amorphous 3:1:1 indium-gallium-zinc oxide, O atom (bonded to 1 In and 2 Ga; 2.83 Å from the defect) at an O vacancy (charge +2; the missing O was bonded to 3 In and 1 Zn; nearest metals Zn at 2.1 Å, In at 2.3 Å, In at 2.4 Å, In at 2.6 Å and Ga at 3.8 Å) / DFT-r2SCAN (remark: not checked against measurements; a learned potential made the glass; without the cell's charged background, about 0.2 eV higher per unit of positive charge; with the core hole its sign may differ) / initial-state O 1s binding-energy shift (relative to its element's mean in the defect-free film): 1.17 eV / initial-state O 1s binding-energy shift (relative to the same atom without the defect): 0.39 eV
amorphous 2:3:1 indium-gallium-zinc oxide, O atom (bonded to 2 In and 1 Ga; 2.46 Å from the defect) at interstitial H (charge +1; as a hydroxyl; nearest metals Ga at 2.4 Å, Ga at 2.5 Å, Ga at 3.2 Å, Ga at 3.2 Å and In at 3.5 Å) / DFT-r2SCAN (remark: not checked against measurements; a learned potential made the glass; includes a lasting rearrangement of the glass; without the cell's charged background, about 0.2 eV higher per unit of positive charge; with the core hole its sign may differ) / initial-state O 1s binding-energy shift (relative to its element's mean in the defect-free film): -0.32 eV / initial-state O 1s binding-energy shift (relative to the same atom without the defect): 0.11 eV
amorphous 3:2:1 indium-gallium-zinc oxide, O atom (bonded to 2 In, 1 Ga and 1 Zn; 2.80 Å from the defect) at an O vacancy (charge 0; the missing O was bonded to 1 In, 1 Ga and 1 Zn; nearest metals Zn at 1.5 Å, Ga at 1.7 Å, In at 2.5 Å, In at 3.1 Å and Ga at 3.4 Å) / DFT-r2SCAN (remark: not checked against measurements; a learned potential made the glass; with the core hole its sign may differ) / initial-state O 1s binding-energy shift (relative to its element's mean in the defect-free film): 0.60 eV / initial-state O 1s binding-energy shift (relative to the same atom without the defect): 0.14 eV
amorphous In-Ga oxide (In:Ga = 2:1), O atom (bonded to 3 In and 1 Ga; 2.35 Å from the defect) at an O vacancy holding two H (charge +2; as one H on metal and a hydroxyl; the missing O was bonded to 1 In and 2 Ga; nearest metals Ga at 2.0 Å, Ga at 2.1 Å, In at 2.4 Å, In at 3.0 Å and Ga at 3.7 Å) / DFT-r2SCAN (remark: not checked against measurements; a learned potential made the glass; without the cell's charged background, about 0.2 eV higher per unit of positive charge; with the core hole its sign may differ) / initial-state O 1s binding-energy shift (relative to its element's mean in the defect-free film): 0.51 eV / initial-state O 1s binding-energy shift (relative to the same atom without the defect): 0.56 eV
amorphous InGaO_x (In/Ga = 1/2), O atom (of a hydroxyl; neighbours Ga at 1.97 Å (which has 4 O), Ga at 1.98 Å (5 O), In at 2.42 Å (6 O); H at 0.998 Å; 1.0 Å from the defect) at interstitial H (charge -1; as a hydroxyl; nearest metals Ga at 2.3 Å, Ga at 2.5 Å, Ga at 2.5 Å, Ga at 2.6 Å and In at 3.0 Å) / DFT-r2SCAN (remark: not checked against measurements; a learned potential made the glass; metals trap two of the electrons, and in HSE06 such forms are almost never as stable as charge +1; includes a lasting rearrangement of the glass; without the cell's charged background, about 0.2 eV higher per unit of positive charge; with the core hole its sign may differ) / initial-state O 1s binding-energy shift (relative to its element's mean in the defect-free film): 1.63 eV / initial-state O 1s binding-energy shift (relative to the same atom without the defect): 1.08 eV
amorphous In-Ga oxide (In:Ga = 1:5), O atom (neighbours Ga at 1.88 Å (which has 5 O), In at 2.01 Å (4 O), In at 2.09 Å (6 O)), defect-free, quenched sample 7 / DFT-r2SCAN (remark: not checked against measurements; a learned potential made the glass) / initial-state O 1s binding-energy shift (relative to its element's mean in the defect-free film): 0.14 eV
amorphous 3:1:2 indium-gallium-zinc oxide, O atom (bonded to 1 Ga and 2 Zn; 3.00 Å from the defect) at an O vacancy with one H 4.0 Å away (charge -1; as H on metal; the missing O was bonded to 2 In and 2 Zn; the metals nearest to the vacant site are In at 1.3 Å, In at 1.7 Å, In at 2.8 Å, Zn at 3.8 Å and Ga at 3.8 Å) / DFT-r2SCAN (remark: not checked against measurements; a learned potential made the glass; metals trap two of the electrons, and in HSE06 such forms are almost never as stable as charge +1; without the cell's charged background, about 0.2 eV higher per unit of positive charge; with the core hole its sign may differ) / initial-state O 1s binding-energy shift (relative to its element's mean in the defect-free film): -0.06 eV / initial-state O 1s binding-energy shift (relative to the same atom without the defect): -0.40 eV
amorphous In2O3, O atom (bonded to 3 In; 3.47 Å from the defect) at interstitial H (charge -1; as a hydroxyl; nearest metals In at 2.6 Å, In at 2.7 Å, In at 2.9 Å, In at 3.2 Å and In at 3.2 Å) / DFT-r2SCAN (remark: not checked against measurements; a learned potential made the glass; metals trap two of the electrons, and in HSE06 such forms are almost never as stable as charge +1; includes a lasting rearrangement of the glass; without the cell's charged background, about 0.2 eV higher per unit of positive charge; with the core hole its sign may differ) / initial-state O 1s binding-energy shift (relative to its element's mean in the defect-free film): -0.18 eV / initial-state O 1s binding-energy shift (relative to the same atom without the defect): 0.06 eV
amorphous InZnO_x (In/Zn = 2/1), O atom (neighbours Zn at 2.04 Å (which has 4 O), In at 2.17 Å (5 O), In at 2.18 Å (5 O), In at 2.50 Å (5 O); 2.21 Å from the defect) at an O vacancy (charge +2; the missing O was bonded to 3 In and 1 Zn; nearest metals Zn at 2.1 Å, In at 2.4 Å, In at 2.5 Å, In at 3.0 Å and Zn at 3.7 Å) / DFT-r2SCAN (remark: not checked against measurements; a learned potential made the glass; includes a lasting rearrangement of the glass; without the cell's charged background, about 0.2 eV higher per unit of positive charge; with the core hole its sign may differ) / initial-state O 1s binding-energy shift (relative to its element's mean in the defect-free film): 0.41 eV / initial-state O 1s binding-energy shift (relative to the same atom without the defect): 0.55 eV
amorphous 1:3:6 indium-gallium-zinc oxide, O atom (bonded to 4 Zn; 3.35 Å from the defect) at an O vacancy holding one H (charge -1; as H on metal; the missing O was bonded to 1 In, 1 Ga and 2 Zn; nearest metals Zn at 1.5 Å, Ga at 1.7 Å, Zn at 2.0 Å, In at 2.6 Å and Ga at 3.5 Å) / DFT-r2SCAN (remark: not checked against measurements; a learned potential made the glass; metals trap two of the electrons, and in HSE06 such forms are almost never as stable as charge +1; without the cell's charged background, about 0.2 eV higher per unit of positive charge; with the core hole its sign may differ) / initial-state O 1s binding-energy shift (relative to its element's mean in the defect-free film): 0.01 eV / initial-state O 1s binding-energy shift (relative to the same atom without the defect): 0.04 eV
amorphous 2:1:3 indium-gallium-zinc oxide, O atom (neighbours Zn at 1.94 Å (which has 5 O), Zn at 2.01 Å (4 O), In at 2.21 Å (6 O), In at 2.21 Å (5 O); 3.73 Å from the defect) at an O vacancy (charge 0; the missing O was bonded to 1 Ga and 3 Zn; nearest metals Ga at 1.6 Å, Zn at 1.7 Å, Zn at 1.9 Å, Zn at 2.4 Å and Zn at 3.4 Å) / DFT-r2SCAN (remark: not checked against measurements; a learned potential made the glass; with the core hole its sign may differ) / initial-state O 1s binding-energy shift (relative to its element's mean in the defect-free film): -0.10 eV / initial-state O 1s binding-energy shift (relative to the same atom without the defect): 0.30 eV
amorphous GaZnO_x (Ga/Zn = 1/5), O atom (bonded to 4 Zn; 3.43 Å from the defect) at an O vacancy holding two H (charge +2; as one H on metal and a hydroxyl; the missing O was bonded to 2 Ga and 1 Zn; nearest metals Ga at 1.7 Å, Zn at 2.0 Å, Ga at 2.9 Å, Zn at 3.0 Å and Ga at 3.3 Å) / DFT-r2SCAN (remark: not checked against measurements; a learned potential made the glass; without the cell's charged background, about 0.2 eV higher per unit of positive charge; with the core hole its sign may differ) / initial-state O 1s binding-energy shift (relative to its element's mean in the defect-free film): 0.39 eV / initial-state O 1s binding-energy shift (relative to the same atom without the defect): 0.45 eV